Computed values

Hg6S2Se3Te (space group P-4m2), neutral Hg vacancy defect (site 2 of 3), 24-atom cell by PBE0 → theoretical largest energy gap near the Fermi level 1.145 eV, theoretical ε(lowest unoccupied) − ε(highest occupied) 1.145 eV
V2IrCoGe2 (space group Pm), W substituting for V (site 2 of 8), 1 in 16 by EV93 → theoretical largest energy gap near the Fermi level 0.468 eV, theoretical ε(lowest unoccupied) − ε(highest occupied) 0.000 eV
Cs2TaOCl5 (space group I4mm), neutral O vacancy defect, 36-atom cell by DD-r2SCANH → theoretical largest energy gap near the Fermi level 3.411 eV, highest spin magnetic moment among all atomic sites 1.409 Bohr magnetons
Bi4Ta2O11 (space group P-1) by M05 → theoretical largest energy gap near the Fermi level 5.048 eV, theoretical ε(lowest unoccupied) − ε(highest occupied) 5.048 eV
Cu2SiS3 (space group Fdd2) by DFT-r2SCAN → theoretical largest energy gap near the Fermi level 1.319 eV, theoretical ε(lowest unoccupied) − ε(highest occupied) 1.319 eV; vs lab value: Cu2SiS3 (phase not stated): band gap = 2.56 eV
Hf2ZrS4Se2 (space group P3m1), substitutional Br on the Se site (next to 3 Hf), 1 in 8 by r2SCAN+D3(BJ) (remark: doubtful) → theoretical largest energy gap near the Fermi level 0.621 eV
ordered In0.5Ga0.5As (space group Pmm2) by GW (G₀W₀@HSE06) → theoretical largest energy gap near the Fermi level 0.813 eV, theoretical ε(lowest unoccupied) − ε(highest occupied) 0.813 eV; vs lab value: In0.5Ga0.5As (alloy, F-43m): band gap = 0.81 eV
ordered In0.5Al0.5P0.375As0.625 (space group Cm), neutral antisite As on the P sublattice (next to 3 Al and 1 In), 32-atom cell by r2SCAN0 → theoretical largest energy gap near the Fermi level 2.611 eV, theoretical ε(lowest unoccupied) − ε(highest occupied) 2.611 eV